Computed values

Crystal & Space group & System & Method & Remark & Result \\
\hline
wurtzite GaN & - & interstitial iron (Fe_i), most stable geometry for each charge state & HSE06 & not checked against measurements & trace of the relaxation volume tensor for q = +3, EF at the VBM 15.1 Å^3; relaxation volume in charge state +3 with the Fermi level at the conduction band minimum 33.4 Å^3; rate of change of the formation energy with equibiaxial tensile strain in (001), charge +3, Fermi level at the top of the valence band -366 meV/%; strain coefficient of the formation energy for uniaxial stress along [100], tension positive, charge state q = +3, EF = VBM -124 meV/% \\
B1 MgO & - & titanium dopant on a magnesium site next to a magnesium monovacancy (Ti_Mg–V_Mg), most stable configuration on the diffusion path & PBEsol & not checked against measurements & relaxation volume of the defect with charge 0 0.3 Å^3 \\
rutile SnO2 & P42/mnm & gallium dopant on a tin site next to interstitial hydrogen (Ga_Sn–H_i), most stable geometry for each charge state & r²SCAN & not checked against measurements & relaxation volume of the defect with charge 0 -2.5 Å^3; slope of the defect formation energy versus biaxial strain in the (001) plane (tensile positive) for charge state 0 2 meV/%; strain derivative of the defect formation energy for uniaxial stress along [100] (tensile strain positive), charge state 0, minimum over defect orientations -23 meV/%; rate of change of the formation energy with uniaxial-stress tensile strain along [100], q = 0, highest value over orientations 24 meV/% \\
hexagonal La2O3 & P-3m1 & Ge on La's site, in its lowest form at each charge & HSE06 & not checked against measurements & trace of the relaxation volume tensor for q = -3, EF at the VBM 16.9 Å^3; relaxation volume in charge state -3 with the Fermi level at the conduction band minimum 14.4 Å^3; rate of change of the formation energy with equibiaxial tensile strain in (001), charge -3, Fermi level at the top of the valence band -361 meV/%; lowest slope of formation energy vs. tensile strain among defect orientations, uniaxial stress along [100], charge -3, Fermi level at the valence band maximum -78 meV/%; strain coefficient of the formation energy (tension positive) for uniaxial loading along [100] with free lateral relaxation, most positive over orientations, charge -3, Fermi level at EV -30 meV/% \\
wurtzite AlN & - & chlorine dopant on a nitrogen site (Cl_N), most stable geometry for each charge state & DD-r2SCAN & not checked against measurements & trace of the relaxation volume tensor for q = +1, EF at the VBM 13.7 Å^3; relaxation volume in charge state +1 with the Fermi level at the conduction band minimum 20.7 Å^3; rate of change of the formation energy with equibiaxial tensile strain in (001), charge +1, Fermi level at the top of the valence band -165 meV/%; lowest slope of formation energy vs. tensile strain among defect orientations, uniaxial stress along [100], charge +1, Fermi level at the valence band maximum -66 meV/%; strain coefficient of the formation energy (tension positive) for uniaxial loading along [100] with free lateral relaxation, most positive over orientations, charge +1, Fermi level at EV -44 meV/% \\
zinc-blende SiGe & - & interstitial copper (Cu_i), chemically ordered alloy, most stable configuration at every charge state & r²SCAN & not checked against measurements & trace of the relaxation volume tensor for q = +1, EF at the VBM 7.4 Å^3; relaxation volume in charge state +1 with the Fermi level at the conduction band minimum 4.6 Å^3; rate of change of the formation energy with equibiaxial tensile strain in (001), charge +1, Fermi level at the top of the valence band -51 meV/%; strain coefficient of the formation energy for uniaxial stress along [110], tension positive, charge state q = +1, EF = VBM -24 meV/% \\
wurtzite ZnO & - & copper dopant on a zinc site next to a lithium dopant on a zinc site (Cu_Zn–Li_Zn), most stable geometry for each charge state & HSE06 & not checked against measurements & relaxation volume of the defect with charge 0 -3.3 Å^3; slope of the defect formation energy versus biaxial strain in the (001) plane (tensile positive) for charge state 0 24 meV/%; strain derivative of the defect formation energy for uniaxial stress along [100] (tensile strain positive), charge state 0, minimum over defect orientations -1 meV/%; rate of change of the formation energy with uniaxial-stress tensile strain along [100], q = 0, highest value over orientations 22 meV/% \\
CoSi2 & Fm-3m & interstitial chromium (Cr_i) & r²SCAN & - & defect relaxation volume (192-site supercell) 7.1 Å^3; distance from the point-defect atom to the closest silicon atom 2.44 Å; QTAIM charge of the Cr defect atom 0.66 e; Cr defect site moment along the supercell's total magnetic moment 1.90 μB \\
bixbyite In2O3 & Ia-3 & lead dopant on an indium site (Pb_In), most stable geometry for each charge state & DD-r2SCAN & not checked against measurements & trace of the relaxation volume tensor for q = +1, EF at the VBM 2.6 Å^3; relaxation volume in charge state +1 with the Fermi level at the conduction band minimum 8.3 Å^3; minimum dE_f/dε over defect orientations for biaxial tensile strain in the (001) plane, q = +1, EF at the VBM -31 meV/%; maximum dE_f/dε over defect orientations for biaxial tensile strain in the (001) plane, q = +1, EF at the VBM -29 meV/%; lowest slope of formation energy vs. tensile strain among defect orientations, uniaxial stress along [110], charge +1, Fermi level at the valence band maximum -15 meV/%; strain coefficient of the formation energy (tension positive) for uniaxial loading along [110] with free lateral relaxation, most positive over orientations, charge +1, Fermi level at EV -6 meV/% \\
Si2N2O & Cmc21 & aluminum dopant on a silicon site (Al_Si), most stable geometry for each charge state & HSEsol & not checked against measurements & relaxation volume of the defect with charge 0 6.3 Å^3 \\
rutile GeO2 & P42/mnm & arsenic dopant on a germanium site next to a germanium monovacancy (As_Ge–V_Ge), most stable geometry for each charge state & DD-r2SCAN & not checked against measurements & trace of the relaxation volume tensor for q = -2, EF at the VBM 4.3 Å^3; relaxation volume in charge state -2 with the Fermi level at the conduction band minimum -12.4 Å^3 \\
cubic Y2O3 & Ia-3 & silicon dopant on an yttrium site next to interstitial hydrogen (Si_Y–H_i), most stable geometry for each charge state & HSE06 & not checked against measurements & relaxation volume of the defect with charge 0 1.5 Å^3; slope of the defect formation energy versus biaxial strain in the (001) plane (tensile positive) for charge state 0 -15 meV/%; strain derivative of the defect formation energy for uniaxial stress along [110] (tensile strain positive), charge state 0, minimum over defect orientations -33 meV/%; rate of change of the formation energy with uniaxial-stress tensile strain along [110], q = 0, highest value over orientations 22 meV/% \\